## Nb8As3P5 (Pmm2)
PET-MAD-S 1.6 (machine-learned potential) results
bulk elastic modulus: 165 GPa